formula, symmetry, case, theory, remark, result
monoclinic CsCuAs, "C2/m, monoclinic", "(100) biaxial strain, ε_∥ = -1.5%, ε_⊥ = 0", r2SCAN meta-GGA, "doubtful: the k-mesh, or the interpolation on it, may be too coarse", average nearest-neighbour interatomic distance 2.712 Å; shortest center-to-vertex distance in the Cu coordination polyhedron 2.305 Å; maximum distance from Cu to its first-shell neighbors 2.488 Å
cubic Y2BiSe, "Fd-3m, cubic", keeping the Y2BiTe lattice, r2SCAN meta-GGA, -, average nearest-neighbour interatomic distance 3.086 Å; ⟨d⟩ from the Se site to its 6 NNs 3.047 Å